DFT results

Compound & Symmetry & Functional & Result \\
\hline
tetragonal Sc-Mg-Zr compound ScMgZr & #129 & DFT (r2SCAN) & Mg–Mg nearest-neighbor distance 3.12 angstrom; nearest-neighbour bond length d(Sc–Zr) 3.17 angstrom \\
CuInNpSe3 & Cmcm & r²SCAN+rVV10 & largest magnetic moment from the spin density integrated over an atomic sphere 3.10 Bohr magnetons; energy of the most stable non-altermagnetic spin configuration with respect to the most stable altermagnetic one -5.4 meV per magnetic atom \\
Sr2PdGa4Ge3 & P-4m2 & DFT (r2SCAN) & mass per unit volume 6.11 g cm⁻³ \\
Ga5As2PS3 & Pmm2 & DFT (r2SCAN) & effective hole mass parallel to a 0.17 m0; m*h,∥c 1.5 m0; b-axis hole mass mh,b 24 m0 \\